1. hexagonal intermetallic SrZn$_2$Ag$_3$ (space group No. 191): PBEsol bulk resistivity at room temperature 9 μΩ·cm
2. cubic lithium titanium rhodium silicide LiTiRhSi (space group No. 216): mTASK effective mass of electrons 0.68 m0
3. monoclinic intermetallic Ta$_3$Mo (space group No. 10): HSE06 calculated band gap 0.0 eV
4. SnSi3 (space group P-6m2), +0.5% uniaxial strain along [0001]: GFN1-xTB (tight binding) ΔE vs. the undeformed cell 0.272 meV per atom, uniaxial stress σ (positive in tension) 0.595 GPa